First-principles data

compound & symmetry & system & theory & remark & C$_Q$(¹⁷O) [MHz] & Voronoi spin population of the atom [electrons] \\
\hline
HfO2 & Pca21 & C on O's site next to La on Hf's site, charge 0, spin 1/2, on the O site with 4 Hf at a mean 2.18 Å, about C1 symmetry, nucleus: O with 4 Hf at 2.13 to 2.40 Å, 2.52 Å from the atom with the most spin & r²SCAN on HSE06 geometries & the electron may be partly the host's own & -1.02 & 0.050 \\